Relaxed structures from a DFT study of interstitial H at the 30° Shockley partial in C (Fd-3m)

They can include metastable forms and reference structures, such as a clean host or a free molecule. Learned potentials proposed many of the starting structures, and made any amorphous part.

The defect in the dipole's cell (C576H, charge +1), relaxed in r2SCAN:
577
Lattice="13.4648 -12.3769 0.6472 12.7765 12.3769 -0.4994 0 0 10.0687" pbc="T T T"
C 7.856 5.918 -0.176
C 10.813 3.852 -0.057
C 16.619 4.382 -0.075
C 12.256 5.909 -0.054
C 16.61 5.913 -0.087
C 9.328 6.43 -0.111
C 13.71 6.421 -0.05
C 18.054 6.431 -0.13
C 9.341 7.983 -0.094
C 9.402 1.783 -0.023
C 13.776 1.8 0.013
C 10.849 2.31 -0.017
C 15.21 2.32 -0.01
C 15.18 3.86 -0.044
C 12.267 4.367 -0.045
C 13.718 7.961 -0.036
C 10.817 8.486 -0.044
C 15.169 8.471 -0.045
C 10.857 10.029 0.005
C 15.191 10.01 -0.009
C 12.33 10.545 0.03
C 8.116 -0.292 0.134
C 12.399 -0.262 0.086
C 9.509 0.237 0.077
C 13.832 0.256 0.067
C 8.142 -1.854 0.206
C 16.837 -1.79 0.177
C 18.379 -4.362 0.31
C 6.736 -3.942 0.311
C 6.734 -2.455 0.302
C 5.28 -4.429 0.372
C 19.854 -3.83 0.38
C 19.85 -2.253 0.366
C 3.85 -1.86 0.467
C 21.382 -1.772 0.606
C 3.883 -0.282 0.558
C 2.502 0.251 0.622
C 2.627 1.815 0.741
C 25.883 -0.264 0.762
C 24.471 0.267 0.8
C 4.129 2.316 0.804
C 21.543 -0.224 0.891
C 4.16 3.863 0.864
C 21.67 2.391 0.996
C 21.684 3.915 1.009
C 5.643 4.358 0.978
C 7.121 6.444 1.045
C 20.229 1.92 1.126
C 8.607 3.842 1.139
C 18.782 4.426 1.116
C 18.779 5.939 1.11
C 6.025 -0.437 1.201
C 7.182 1.745 1.155
C 8.639 2.294 1.188
C 17.368 2.346 1.208
C 13.003 3.854 1.225
C 17.348 3.883 1.174
C 10.07 4.365 1.178
C 14.449 4.371 1.215
C 10.062 5.912 1.167
C 14.437 5.908 1.205
C 11.526 6.424 1.198
C 15.884 6.423 1.185
C 11.538 7.967 1.216
C 15.888 7.955 1.194
C 13.001 8.479 1.233
C 14.573 -0.257 1.339
C 18.888 -0.211 1.327
C 11.66 0.252 1.335
C 15.997 0.267 1.315
C 11.594 1.795 1.268
C 15.944 1.812 1.254
C 13.037 2.313 1.26
C 13.036 10.022 1.276
C 14.493 10.537 1.278
C 11.754 -10.541 1.384
C 13.208 -10.026 1.386
C 13.24 -8.484 1.429
C 14.703 -7.974 1.447
C 13.235 -3.859 1.443
C 13.2 -2.318 1.41
C 10.289 -1.815 1.419
C 14.642 -1.801 1.403
C 10.228 -0.272 1.361
C 7.346 0.203 1.352
C 10.352 -7.956 1.471
C 10.354 -6.425 1.481
C 14.713 -6.43 1.466
C 11.802 -5.912 1.461
C 16.177 -5.92 1.498
C 11.789 -4.374 1.452
C 16.167 -4.372 1.488
C 8.887 -3.881 1.496
C 17.63 -3.85 1.529
C 8.861 -2.344 1.465
C 17.597 -2.303 1.483
C 6.008 -1.909 1.55
C 19.054 -1.753 1.517
C 20.217 0.437 1.494
C 19.118 -6.453 1.62
C 7.455 -5.932 1.561
C 7.45 -4.414 1.556
C 20.596 -4.366 1.687
C 4.556 -3.916 1.656
C 4.571 -2.393 1.671
C 22.08 -3.872 1.798
C 4.735 0.213 1.794
C 22.115 -2.327 1.856
C 23.617 -1.823 1.918
C 1.785 -0.272 1.863
C 0.37 0.259 1.899
C 23.751 -0.257 2.038
C 22.373 0.275 2.102
C 4.863 1.765 2.059
C 22.395 1.857 2.195
C 6.385 2.247 2.304
C 6.384 3.822 2.287
C 20.96 4.429 2.291
C 7.856 5.917 2.341
C 19.504 2.46 2.365
C 19.502 3.946 2.356
C 7.858 4.353 2.357
C 16.62 4.385 2.442
C 16.61 5.917 2.432
C 9.328 6.429 2.407
C 18.055 6.437 2.39
C 9.341 7.98 2.424
C 18.12 0.289 2.537
C 9.394 1.781 2.497
C 13.778 1.8 2.532
C 18.096 1.853 2.462
C 10.846 2.308 2.502
C 15.212 2.322 2.508
C 10.811 3.851 2.461
C 15.181 3.861 2.475
C 12.266 4.367 2.473
C 12.256 5.909 2.463
C 13.711 6.422 2.468
C 13.72 7.963 2.482
C 10.816 8.485 2.475
C 15.174 8.473 2.473
C 10.856 10.028 2.524
C 15.205 10.015 2.507
C 13.915 -10.55 2.63
C 12.406 -0.261 2.605
C 16.728 -0.243 2.595
C 9.469 0.24 2.608
C 13.838 0.258 2.586
C 12.327 10.544 2.551
C 11.053 -10.012 2.67
C 15.386 -10.035 2.655
C 11.073 -8.473 2.707
C 15.424 -8.492 2.706
C 12.523 -7.964 2.699
C 12.529 -6.425 2.715
C 13.983 -5.914 2.719
C 9.618 -4.385 2.743
C 13.971 -4.372 2.711
C 11.058 -3.864 2.711
C 15.425 -3.858 2.724
C 11.026 -2.324 2.679
C 15.389 -2.316 2.686
C 8.119 -1.835 2.728
C 12.462 -1.804 2.657
C 16.835 -1.789 2.694
C 8.024 -0.301 2.662
C 16.899 -7.989 2.756
C 8.184 -6.433 2.795
C 16.911 -6.437 2.775
C 9.629 -5.915 2.752
C 18.382 -5.926 2.842
C 18.381 -4.363 2.826
C 6.716 -3.897 2.833
C 6.701 -2.353 2.824
C 5.276 -4.417 2.893
C 19.858 -3.835 2.895
C 19.861 -2.266 2.875
C 3.885 -1.859 2.983
C 21.4 -1.784 3.101
C 3.989 -0.302 3.065
C 2.55 0.245 3.124
C 20.276 0.435 3.182
C 25.875 -0.264 3.288
C 21.595 -0.226 3.307
C 24.463 0.267 3.321
C 2.639 1.81 3.254
C 4.134 2.309 3.317
C 4.163 3.86 3.378
C 20.26 1.912 3.536
C 21.684 2.4 3.486
C 21.69 3.92 3.518
C 5.644 4.356 3.494
C 18.786 4.421 3.635
C 18.782 5.937 3.632
C 7.121 6.443 3.562
C 7.16 1.737 3.683
C 8.631 2.289 3.707
C 17.374 2.348 3.721
C 8.603 3.84 3.657
C 13.003 3.854 3.742
C 17.351 3.883 3.695
C 10.069 4.363 3.697
C 14.449 4.371 3.733
C 10.061 5.911 3.685
C 14.437 5.908 3.723
C 11.526 6.423 3.716
C 15.883 6.422 3.704
C 11.538 7.968 3.733
C 15.886 7.953 3.714
C 18.97 -0.204 3.762
C 11.663 0.252 3.845
C 16.01 0.269 3.836
C 11.595 1.795 3.784
C 15.949 1.812 3.775
C 13.037 2.313 3.777
C 13.001 8.479 3.751
C 13.036 10.021 3.791
C 14.494 10.537 3.793
C 11.753 -10.541 3.902
C 13.208 -10.026 3.905
C 13.24 -8.483 3.947
C 13.202 -2.317 3.928
C 10.29 -1.815 3.93
C 14.645 -1.8 3.922
C 10.235 -0.27 3.869
C 14.579 -0.257 3.865
C 7.27 0.201 3.937
C 10.355 -7.954 3.985
C 14.703 -7.973 3.964
C 10.356 -6.423 3.997
C 14.713 -6.429 3.983
C 11.803 -5.911 3.978
C 16.178 -5.918 4.015
C 11.79 -4.373 3.97
C 16.17 -4.369 4.005
C 8.888 -3.881 4.008
C 13.236 -3.858 3.96
C 17.636 -3.847 4.044
C 8.863 -2.344 3.977
C 17.609 -2.295 3.996
C 19.079 -1.745 4.02
C 19.118 -6.454 4.137
C 7.457 -5.933 4.069
C 7.451 -4.415 4.063
C 20.595 -4.368 4.203
C 4.552 -3.919 4.181
C 4.561 -2.4 4.209
C 5.983 -1.906 4.161
C 22.077 -3.873 4.314
C 22.109 -2.326 4.367
C 23.605 -1.821 4.436
C 1.792 -0.273 4.372
C 4.657 0.219 4.378
C 0.371 0.258 4.407
C 5.969 -0.434 4.525
C 23.707 -0.255 4.558
C 22.296 0.294 4.593
C 4.842 1.774 4.588
C 22.371 1.854 4.704
C 6.378 2.258 4.825
C 19.532 2.378 4.849
C 6.381 3.826 4.805
C 20.964 4.421 4.804
C 19.524 3.905 4.865
C 7.857 4.355 4.875
C 7.856 5.918 4.858
C 16.611 5.913 4.95
C 9.327 6.43 4.924
C 18.055 6.431 4.908
C 9.339 7.983 4.941
C 18.223 0.317 5.02
C 9.402 1.783 5.012
C 13.778 1.8 5.048
C 18.125 1.837 4.975
C 10.848 2.31 5.018
C 15.214 2.32 5.026
C 10.813 3.852 4.978
C 15.182 3.86 4.992
C 12.267 4.367 4.991
C 16.621 4.382 4.96
C 12.255 5.909 4.981
C 13.71 6.421 4.985
C 13.718 7.961 5
C 10.814 8.487 4.991
C 15.169 8.47 4.991
C 10.851 10.031 5.04
C 15.191 10.01 5.027
C 13.915 -10.551 5.145
C 12.4 -0.262 5.122
C 16.781 -0.247 5.108
C 9.508 0.237 5.112
C 13.835 0.256 5.103
C 12.325 10.545 5.067
C 11.042 -10.017 5.185
C 15.388 -10.037 5.171
C 11.068 -8.476 5.224
C 15.424 -8.493 5.222
C 12.521 -7.966 5.216
C 12.528 -6.426 5.232
C 13.984 -5.914 5.236
C 13.973 -4.371 5.228
C 11.056 -3.864 5.228
C 15.43 -3.856 5.241
C 11.024 -2.324 5.196
C 15.396 -2.312 5.202
C 8.142 -1.853 5.241
C 12.46 -1.805 5.174
C 16.854 -1.787 5.209
C 8.116 -0.292 5.169
C 16.899 -7.991 5.272
C 8.183 -6.433 5.311
C 16.911 -6.438 5.291
C 9.628 -5.916 5.269
C 9.616 -4.384 5.26
C 18.381 -4.364 5.343
C 6.736 -3.941 5.347
C 6.734 -2.455 5.338
C 18.382 -5.927 5.359
C 5.28 -4.429 5.41
C 19.854 -3.837 5.411
C 19.858 -2.267 5.392
C 3.85 -1.86 5.503
C 21.37 -1.788 5.607
C 3.883 -0.282 5.595
C 2.502 0.25 5.658
C 25.87 -0.264 5.8
C 21.477 -0.244 5.77
C 24.445 0.268 5.833
C 2.627 1.815 5.777
C 4.128 2.316 5.839
C 4.16 3.863 5.899
C 21.674 2.391 6.007
C 21.683 3.912 6.037
C 5.643 4.358 6.013
C 20.241 0.426 6.1
C 20.256 1.879 6.116
C 18.791 4.404 6.148
C 18.785 5.928 6.144
C 7.12 6.444 6.08
C 6.025 -0.437 6.236
C 7.182 1.745 6.19
C 8.638 2.295 6.222
C 17.381 2.338 6.24
C 8.607 3.843 6.174
C 17.355 3.875 6.207
C 10.07 4.365 6.213
C 14.45 4.37 6.25
C 10.061 5.914 6.202
C 14.437 5.908 6.24
C 11.525 6.425 6.233
C 15.885 6.422 6.22
C 15.888 7.954 6.229
C 16.019 0.266 6.345
C 11.594 1.795 6.302
C 15.954 1.809 6.286
C 13.037 2.313 6.294
C 13.003 3.854 6.259
C 11.536 7.969 6.251
C 12.999 8.479 6.268
C 13.032 10.022 6.31
C 14.49 10.537 6.313
C 11.743 -10.542 6.419
C 13.204 -10.028 6.421
C 13.202 -2.318 6.444
C 14.647 -1.8 6.436
C 10.228 -0.272 6.396
C 14.583 -0.258 6.37
C 18.979 -0.227 6.395
C 7.346 0.203 6.386
C 11.66 0.251 6.369
C 13.238 -8.485 6.464
C 10.351 -7.959 6.502
C 14.702 -7.975 6.481
C 10.354 -6.426 6.514
C 14.713 -6.43 6.5
C 11.801 -5.913 6.495
C 16.178 -5.919 6.532
C 11.789 -4.375 6.486
C 16.17 -4.37 6.522
C 8.887 -3.882 6.531
C 13.236 -3.859 6.477
C 8.861 -2.345 6.499
C 17.608 -2.299 6.517
C 10.289 -1.815 6.453
C 7.457 -5.937 6.595
C 7.451 -4.417 6.591
C 17.636 -3.849 6.562
C 6.008 -1.909 6.585
C 19.081 -1.762 6.558
C 19.117 -6.453 6.655
C 20.593 -4.366 6.722
C 4.557 -3.917 6.692
C 4.571 -2.393 6.706
C 22.073 -3.867 6.83
C 4.736 0.213 6.828
C 22.103 -2.316 6.886
C 1.78 -0.272 6.897
C 0.36 0.259 6.932
C 23.596 -1.816 6.95
C 23.688 -0.254 7.061
C 4.863 1.765 7.094
C 22.276 0.316 7.15
C 22.365 1.857 7.236
C 6.385 2.247 7.339
C 6.384 3.823 7.321
C 20.96 4.415 7.326
C 19.512 2.393 7.405
C 19.513 3.908 7.385
C 7.858 4.354 7.392
C 7.856 5.919 7.376
C 9.326 6.432 7.441
C 18.058 6.43 7.423
C 9.394 1.781 7.531
C 18.106 1.836 7.496
C 10.846 2.307 7.536
C 15.216 2.319 7.541
C 10.811 3.851 7.495
C 15.183 3.859 7.508
C 12.266 4.367 7.507
C 16.624 4.38 7.476
C 12.255 5.909 7.497
C 16.612 5.913 7.465
C 13.711 6.422 7.502
C 9.337 7.987 7.459
C 13.72 7.963 7.515
C 10.812 8.489 7.508
C 15.174 8.473 7.507
C 15.204 10.015 7.541
C 12.407 -0.262 7.636
C 16.748 -0.246 7.621
C 9.469 0.239 7.642
C 13.841 0.256 7.617
C 18.157 0.291 7.581
C 13.78 1.799 7.564
C 10.847 10.034 7.558
C 12.32 10.546 7.582
C 13.91 -10.551 7.664
C 11.038 -10.016 7.705
C 15.384 -10.036 7.689
C 11.065 -8.476 7.743
C 15.422 -8.493 7.74
C 12.519 -7.967 7.733
C 12.527 -6.427 7.749
C 13.971 -4.373 7.745
C 11.057 -3.865 7.745
C 11.026 -2.325 7.713
C 15.391 -2.315 7.718
C 12.463 -1.805 7.69
C 16.84 -1.791 7.726
C 8.025 -0.301 7.696
C 16.898 -7.989 7.79
C 8.183 -6.441 7.829
C 16.91 -6.437 7.81
C 9.628 -5.92 7.786
C 13.982 -5.915 7.753
C 9.617 -4.388 7.777
C 15.426 -3.858 7.758
C 8.119 -1.835 7.762
C 18.382 -5.926 7.877
C 5.277 -4.421 7.926
C 18.38 -4.364 7.862
C 6.717 -3.899 7.867
C 19.855 -3.836 7.933
C 6.701 -2.354 7.858
C 19.855 -2.267 7.917
C 3.884 -1.859 8.016
C 21.38 -1.776 8.14
C 3.988 -0.302 8.098
C 2.548 0.245 8.156
C 25.858 -0.263 8.313
C 2.638 1.81 8.287
C 21.53 -0.225 8.358
C 24.433 0.273 8.356
C 4.133 2.309 8.351
C 4.163 3.86 8.413
C 21.664 2.395 8.541
C 5.644 4.356 8.528
C 20.231 1.912 8.632
C 21.682 3.914 8.56
C 7.12 6.445 8.598
C 7.16 1.737 8.717
C 8.632 2.289 8.741
C 8.603 3.84 8.692
C 17.352 3.875 8.727
C 10.069 4.363 8.73
C 18.788 4.405 8.671
C 10.061 5.913 8.718
C 18.783 5.928 8.661
C 11.525 6.424 8.749
C 15.883 6.421 8.736
C 15.887 7.952 8.747
C 18.893 -0.217 8.844
C 20.232 0.426 8.766
C 11.596 1.795 8.817
C 15.949 1.809 8.806
C 13.038 2.313 8.81
C 17.374 2.338 8.764
C 13.003 3.854 8.776
C 14.449 4.37 8.766
C 14.437 5.907 8.756
C 11.537 7.969 8.766
C 13 8.48 8.783
C 13.035 10.023 8.823
C 14.493 10.537 8.824
C 11.739 -10.541 8.939
C 13.201 -10.027 8.938
C 10.235 -0.271 8.903
C 14.578 -0.257 8.892
C 11.663 0.251 8.878
C 16.007 0.266 8.869
C 13.236 -8.484 8.982
C 10.349 -7.958 9.023
C 14.7 -7.974 8.998
C 10.353 -6.426 9.032
C 14.712 -6.43 9.018
C 11.801 -5.913 9.013
C 16.176 -5.919 9.049
C 11.788 -4.375 9.004
C 16.167 -4.372 9.04
C 8.887 -3.883 9.041
C 13.235 -3.859 8.994
C 8.863 -2.345 9.01
C 13.201 -2.318 8.961
C 17.598 -2.303 9.034
C 10.29 -1.815 8.964
C 14.643 -1.801 8.954
C 7.27 0.201 8.971
C 7.456 -5.938 9.103
C 7.451 -4.418 9.097
C 17.631 -3.851 9.08
C 19.057 -1.752 9.062
C 19.118 -6.453 9.172
C 20.593 -4.364 9.241
C 4.552 -3.92 9.213
C 4.561 -2.4 9.242
C 5.983 -1.906 9.194
C 22.074 -3.865 9.352
C 22.104 -2.312 9.412
C 1.791 -0.272 9.4
C 4.657 0.219 9.411
C 0.369 0.26 9.437
C 23.603 -1.816 9.474
C 5.969 -0.434 9.558
C 23.71 -0.252 9.606
C 4.842 1.774 9.622
C 22.304 0.289 9.671
H 20.378 0.357 9.808
C 22.364 1.854 9.755
C 6.381 3.826 9.839
C 20.958 4.421 9.847
C 6.378 2.258 9.859
C 19.516 2.393 9.935
C 19.51 3.914 9.916
C 7.857 4.355 9.909
C 18.105 1.837 10.02
C 16.747 -0.245 10.147
C 18.164 0.289 10.099
C 13.914 -10.551 10.177
C 11.037 -10.015 10.226
C 15.388 -10.037 10.203
C 11.023 -2.324 10.23
C 15.389 -2.315 10.237
C 12.459 -1.805 10.208
C 11.066 -8.476 10.261
C 15.424 -8.494 10.255
C 12.519 -7.967 10.251
C 16.899 -7.991 10.306
C 8.181 -6.433 10.347
C 12.527 -6.426 10.266
C 16.911 -6.438 10.326
C 9.627 -5.917 10.304
C 13.982 -5.915 10.271
C 9.615 -4.385 10.294
C 13.971 -4.373 10.263
C 11.056 -3.864 10.262
C 15.425 -3.858 10.275
C 18.382 -5.926 10.393
